Compound & Symmetry & System & Method & Remark & Result \\
\hline
amorphous In-Zn mixed oxide with a molar In-to-Zn ratio of 1:2 & - & In atom (neighbours O at 2.06, 2.10, 2.12, 2.18 and 2.23 Å; nearest metal Zn at 3.11 Å; 2.41 Å from the defect) at an O vacancy holding one H (charge 0; as H on metal; the missing O was bonded to 1 In and 3 Zn; nearest metals Zn at 2.0 Å, Zn at 2.3 Å, Zn at 2.3 Å, In at 2.4 Å and Zn at 2.7 Å) & LAK on r2SCAN geometries & a learned potential made the glass; it may ionize in a larger cell; this form is never the stable one in HSE06 & s contribution to the local spin moment in the PAW sphere 0.000 electrons; p contribution to the atom's net spin in its projector augmented-wave (PAW) sphere -0.001 electrons; d contribution to the atomic spin moment inside the PAW sphere 0.002 electrons \\
W transport along the Σ11 (113)/[1$\bar{1}$0] symmetric tilt grain boundary in face-centred cubic Rh & - & - & DFT (PBEsol) & the same calculation in r2SCAN missed its lab check & diffusion activation energy along [1$\bar{1}$0], including any defect formation 2.84 eV; diffusion activation energy along [33$\bar{2}$], including any defect formation 3.89 eV; minimum activation energy over directions, referenced to bulk diffusion -1.60 eV; lowest grain-boundary diffusion activation energy relative to bulk, including the segregation energy -1.61 eV \\
amorphous Ga-Zn mixed oxide with a molar Ga-to-Zn ratio of 1:5 & - & Zn atom (bonded to 4 O at 1.92 to 2.07 Å) (the higher in coupling of 2 such), defect-free, melt-quenched sample 5 & r2SCAN with semicore states & such values missed their lab check; a learned potential made the glass & ⁶⁷Zn quadrupole coupling constant (C_Q) 32.8 MHz \\
aluminium nitride & - & nitrogen vacancy paired with gallium on the aluminum site, spin state with total moment 0 μB for defect charge +1 and 1 μB for defect charge 0 & DFT (r2SCAN) & such barriers missed their lab check, and real ones can be far lower & Marcus barrier height for electron trapping at the defect with charge +1 0.13 eV; hole capture barrier from Marcus theory (initial charge state 0) 1.98 eV \\
hafnon (hafnium(IV) silicate) & - & iron on the hafnium site, charge 0, spin 3, about C1 symmetry, nucleus: O with 1 Si at 1.67 Å and 1 Hf at 2.14 Å, 2.8 Å from the atom with the most spin & hybrid DFT (HSE06) & the ground state is unsure & ¹⁷O A$_{iso}$ -8.38 MHz; anisotropic ¹⁷O hyperfine coupling constant b (A∥ = a + 2b) -19.0 MHz; oxygen-17 quadrupole coupling constant (QCC) -12.1 MHz; asymmetry parameter of the electric-field-gradient (EFG) tensor 0.67; Voronoi spin population of the atom 0.716 electrons; atomic s spin population ρ$_s$ (PAW sphere) 0.011 electrons \\
pristine (001) facet of monoclinic-phase WO$_3$ & - & ordered monolayer of the thiol C7H8S (R-SH → RS* + H*, R = benzyl, H* on a surface anion), Γ = 1.84 molecules nm⁻², 1/cell & rev-vdW-DF2 & not checked against measurements; protons moved, so the layer isn't quite the equation's product & reaction energy per molecule relative to the uncoated surface and gas-phase molecules (negative = favorable) -1.17 eV; grafting energy per unit area from the vapour onto the ungrafted surface (negative = favourable) -2.2 eV/nm² \\
gaseous Rh(CH3C(O)O)Cl2 & - & - & PW6B95-D3(BJ)//ωB97X-D3(BJ) & - & singlet–triplet energy difference (singlet minus triplet) 17.0 kJ/mol \\
TaH$_3$Cl$_2$ + SiH$_4$ → TaH$_4$Cl + SiH$_3$Cl ligand-exchange transition state in the gas phase & - & on the singlet potential energy surface & ωB97X-D3(BJ) & - & distance between the Ta and Cl atoms of the bond being broken 2.53 Å; Mayer bond order (MBO) of the Ta–Cl bond being broken 0.54; distance between the Si and H atoms of the bond being broken 1.63 Å; Mayer bond order (MBO) of the Si–H bond being broken 0.53; length of the forming Ta–H bond 1.88 Å; Mayer bond index for the forming Ta-H bond 0.40 \\
Be & P63/mmc & in tension along [10-10], other stresses relaxed & DFT (PBEsol) & - & true stress at 1% tensile strain 3.05 GPa; true stress at 2.5% tensile strain 7.35 GPa; true stress at 5% tensile strain 13.8 GPa; true stress at 7.5% tensile strain 19.4 GPa; true stress at 10% tensile strain 24.1 GPa; true stress at 12.5% tensile strain 27.9 GPa \\
o-hafnium(IV) oxide & Pca2$_1$, No. 29 & hydrogen interstitial paired with tantalum on the hafnium site, charge -3, spin 1/2, about C1 symmetry, nucleus: Ta with 1 H at 1.79 Å and 6 O at 2.11 to 2.35 Å, part of the defect and with the most spin & r2SCAN on HSE06 geometries & the electron may be partly the host's own & Voronoi spin population of the atom 0.626 electrons \\
compacted amorphous SiO$_2$ & - & reaction Si-O + H2 → Si-H + H-O of one molecule with one Si-O bond, one 1.61 Å bond taken as typical, in a 142° Si–O–Si linkage with 4 O on the attacked Si and 2 Si on the leaving-group O, once the product has formed & r2SCAN+rVV10 & the glass is a bond-switching model & separation between the Si under attack and the departing O 2.88 Å; Si–H distance (attacked atom to the molecule's attacking atom) 1.45 Å; internuclear distance r between the attacking and transferred H atoms of the molecule 2.56 Å; distance between the leaving O and the transferred H 0.97 Å \\
Hf adatom on suspended single-layer 1H-MoS$_2$ with a single Re_Mo substitution & - & at the site where it adsorbs & r2SCAN+rVV10 & - & Hf Bader charge 1.69 e; Hirshfeld-partitioned spin magnetization on Hf 0.25 μB; total magnetisation 1 μB; nearest-neighbour Hf–S distance 2.29 Å; nearest-neighbour Hf–Re distance 2.63 Å \\
titanium disilicide & Cmcm, No. 63 & calcium on the silicon site, most stable of the symmetry-inequivalent sites & RPBE on r2SCAN geometries & not checked against measurements & solution energy of Ca relative to bulk Ca and bulk Si 2.66 eV \\
reaction SiH$_3$Cl* → SiH$_3$* + Cl* on Ru/Si-terminated CsCl-type RuSi(110) precovered with 7.2 Cl per nm² & - & in-plane cell area 0.97 nm² & harmonic transition-state theory on optB88-vdW//rev-vdW-DF2 & the same calculation in rev-vdW-DF2 missed its lab check on clean surfaces' barriers; the saddle has no imaginary mode on a rigid slab; the surface itself rearranges; the layer rearranges into a higher form than its reference, and a lower one may exist & log10(k$_{rev}$/s⁻¹) at 300 °C, per site at unit coverages 7.6; base-10 logarithm of the reaction probability per incident gas molecule at 300 °C, if not blocked by the layer -5.7 \\
BiSbTe$_3$ & P2/m, No. 10 & silicon on the antimony site, atomically ordered alloy & hybrid DFT (HSE06) & - & d$_{NN}$(Si–Te) at q = +1 2.55 Å; silicon displacement from the lattice site in the +1 charge state 0.79 Å; d$_{NN}$(Si–Te) at q = -1 2.76 Å; silicon displacement from the lattice site in the -1 charge state 0.04 Å \\
amorphous In-Ga oxide (In:Ga = 1:1) & - & O atom (of those within 4 Å) whose 1s level changes most at an O vacancy (charge 0) & r2SCAN with half a core hole & such values missed their lab check; a learned potential made the glass; some sites may ionize in a larger cell; some sites aren't minima in HSE06; some sites include a lasting rearrangement of the glass & mean O K-edge threshold shift with respect to the defect-free structure at the same site, 5 sites bonded to 3 Ga -0.40 eV; average defect-induced shift in the oxygen K-edge absorption onset over the 11 sites with 2 In and 1 Ga bonded neighbours, each referenced to the same atom without the defect -0.46 eV; average defect-induced shift in the oxygen K-edge absorption onset over the 3 sites with 2 In and 2 Ga bonded neighbours, each referenced to the same atom without the defect -0.62 eV; mean O K-edge threshold shift with respect to the defect-free structure at the same site, 3 sites bonded to 3 In -0.31 eV; average defect-induced shift in the oxygen K-edge absorption onset over the 3 sites with 3 In and 1 Ga bonded neighbours, each referenced to the same atom without the defect -0.46 eV; average defect-induced shift in the oxygen K-edge absorption onset over the 5 sites with 1 In and 2 Ga bonded neighbours, each referenced to the same atom without the defect -0.16 eV \\
monoclinic zirconium(IV) oxide & - & yttrium on the zirconium site paired with nitrogen on the oxygen site, charge +4, at a 3-fold site of O, C1 symmetry, local vibrational mode: the 2nd highest of 3, mainly a stretch of O-N & HSE06 at r2SCAN's lattice & its lab check passed, but had no case like this; the structure may be metastable in r2SCAN & wave number within the harmonic approximation 1348 1/cm \\
amorphous GeO2 & - & reaction Ge-O + HCl → Ge-Cl + H-O of one molecule with one Ge-O bond, at one 1.74 Å bond picked as typical, with the attacked Ge bonded to 4 O, and the leaving O to 2 Ge at an angle of 126° to the bond & PBE0-D3(BJ) on r2SCAN+rVV10 geometries & barely checked against measurements; a learned potential made the glass; probably about 0.2 eV too low, to judge by coupled cluster on molecules; the highest of 2 saddles; the attacked bond doesn't fully break & ΔE‡ (relative to the separated gas molecule and glass) 0.84 eV; E$_{TS}$ − E(lowest state of the molecule beside the bond) 0.98 eV \\
SiO$_2$-covered Si(001) (model #3) & - & Si vacancy with added H (charge +1; 3.1 Å into the Si from the interface; nearest its centre are H at 0.6 Å, Si at 1.9 Å and Si at 2.1 Å) in a stack & PBEsol on HSE06 geometries & atoms' shifts narrowly missed their lab check; one small model of the interface; atoms move off their sites & defect-induced initial-state Si 2p core-level shift for one atom 1.9 Å from the defect center 0.83 eV; defect-induced initial-state Si 2p core-level shift for one atom 2.1 Å from the defect center 0.00 eV; defect-induced initial-state Si 2p core-level shift for one atom 2.5 Å from the defect center 0.17 eV; defect-induced initial-state Si 2p core-level shift for one atom 2.8 Å from the defect center 0.45 eV; defect-induced initial-state Si 2p core-level shift for one atom 3.3 Å from the defect center 0.35 eV; defect-induced initial-state Si 2p core-level shift for one atom 3.4 Å from the defect center 0.19 eV \\
gaseous Ga(NH2)(NHtBu)2 & - & name: amidobis(tert-butylamido)gallium & G0W0@ωB97X-D3(BJ)//ωB97X-D3(BJ) & not checked against measurements & binding energy of occupied level 8, counted from the highest, with levels of like energy grouped 13.0 eV; binding energy of occupied level 9, counted from the highest, with levels of like energy grouped 13.2 eV; binding energy of occupied level 10, counted from the highest, with levels of like energy grouped 13.7 eV; binding energy of occupied level 11, counted from the highest, with levels of like energy grouped 13.8 eV; binding energy of occupied level 12, counted from the highest, with levels of like energy grouped 14.1 eV; binding energy of occupied level 13, counted from the highest, with levels of like energy grouped 14.6 eV \\
a-InGaZnO (In:Ga:Zn = 3:1:1) & - & O atom (bonded to 2 In and 1 Zn; 3.83 Å from the defect) at interstitial H (charge -1; as a hydroxyl; nearest metals Zn at 2.4 Å, In at 2.6 Å, Ga at 2.6 Å, In at 2.7 Å and In at 2.9 Å) & DFT (r2SCAN) & such values missed their lab check; a learned potential made the glass; metals trap two of the electrons, and in HSE06 such forms are almost never as stable as charge +1; includes a lasting rearrangement of the glass & ¹⁷O QCC (C_Q) 4.12 MHz; EFG tensor asymmetry 0.31 \\
third intermediate in the aqueous cleavage of the Si-N bond of SiF3-NHSiH3 (a cluster model of silicon nitride) by acid hydrolysis with H3O⁺ & - & 6 further explicit waters, etchant at 1 mol/L, associative path; at this point: adduct & B3LYP-D4/C-PCM & - & Si–N(leaving group) distance 1.942 Å; interatomic distance between Si and O in the new bond 1.642 Å; entering group–reaction centre–leaving group bond angle 88 degrees \\
elemental silicon & - & zinc substitutional paired with an indium substitutional, spin state with total moment 1 μB for defect charge 0 and 0 μB for defect charge -1 & hybrid DFT (HSE06) & other motions may carry the capture; such barriers missed their lab check, and real ones can be far lower & hole capture barrier from Marcus theory (initial charge state -1) 0.23 eV \\
ruthenium monoaluminide & Pm$\bar{3}$m, No. 221 & substrate-free layer, 4.01 nm thick, parallel to the (110) plane, conduction along [001] at 300 K, 19 atomic planes thick & PBEsol + non-self-consistent spin-orbit coupling on rescaled r2SCAN geometries & not checked against measurements; a slightly lower magnetic state may exist & conductance per unit width in the ballistic limit 61.7 G₀/nm; area-specific ballistic conductance G$_{bal}$/A 1.20 ×10¹⁵ S/m²; ballistic conductance per unit area relative to bulk 0.945; σ/σ$_{bulk}$ in the constant relaxation time approximation with τ = τ$_{bulk}$ 0.786 \\
gallium mononitride & - & manganese on the gallium site paired with arsenic on the nitrogen site, charge q = +2, electron spin 1, symmetry ≈ C_3v & PBEsol on HSE06 geometries & - & N↑ − N↓ summed over all As atoms -0.02 electrons; N↑ − N↓ summed over all Ga atoms 0.12 electrons; N↑ − N↓ summed over all Mn atoms 1.84 electrons; N↑ − N↓ summed over all N atoms 0.07 electrons \\
rhodium aluminide & Pm$\bar{3}$m, No. 221 & vacancy-mediated germanium diffusion, substituting for Rh, as a complex with a vacant Rh site & DFT (r2SCAN) & not checked against measurements & solute–vacancy binding energy (positive = attractive) 0.13 eV \\
Ce-substituted InGaZnO$_4$ (R3m, 11.1% of the In sublattice, 1.4×10²¹ cm⁻³) & - & crystal with separate Ga and Zn layers, neutral dopants in a periodic supercell, undoped r2SCAN lattice parameters, without SOC & TASK on r2SCAN geometries & the same calculation in HSE06 missed its lab check; dopant states pin the Fermi level, so the carrier count is an estimate & Burstein–Moss shift of the undoped host at the same electron concentration in the rigid-band approximation 0.660 eV; electron optical mass (pristine host, rigid-band model, same carrier concentration) 0.360 m0; unscreened plasma energy of the undoped host in the rigid-band approximation at the same electron concentration 1.27 eV \\
fluorinated α-Al2O3(0001), with 5.1 terminal F and 5.1 bridging F per nm² & - & recoil ejection of AlF from the surface, kick along the outward normal to the group AlF as a whole with ligands that it shared with its neighbours, which has 5 Al-O and 2 F-Al bonds to the surface and whose Al lies 3.24 Å below the highest atom, 1.37 nm² cell at 0 K, one trajectory after a recoil of 33.07 eV, the departing fragment being the kicked atoms with any ligands that hung on them, less any that have broken away & r2SCAN molecular dynamics & - & maximum restoring force on the departing fragment 7.61 eV/Å; elevation gain of the outgoing fragment where the pull-back force peaks 0.62 Å \\
disilicon dinitride oxide & Cmc2$_1$, No. 36 & phosphorus on the silicon site paired with phosphorus on the silicon site, C1 geometry, q = 0 & DFT (r2SCAN) & - & shortest P–N bond length at the defect 1.533 Å; total spin moment m$_{spin}$ 0 μB \\
gaseous Ir(SiH2Cl)(acac)(cod)Cl & - & acac: acetylacetonate, cod: 1,5-cyclooctadiene & ωB97X-D3(BJ) & - & dipole moment 5.44 D \\
a-InGaZnO (In:Ga:Zn = 1:1:4) & - & O atom (bonded to 1 In, 1 Ga and 1 Zn at 1.82 to 2.07 Å), defect-free, melt-quenched sample 5 & LAK on r2SCAN geometries & such values missed their lab check; a learned potential made the glass & ¹⁷O QCC (C_Q) 4.55 MHz \\
dissociation of adsorbed HCOOH into adsorbed COOH and H on CH$_2$CHCHCH$_2$-precovered Ru(0001) (2.0 CH$_2$CHCHCH$_2$ per nm²) & - & in-plane cell area 1.02 nm² & RPBE//rev-vdW-DF2 & any barrier to entering the layer is left out & E$_{TS}$ − E(gas-phase reactant) 0.55 eV \\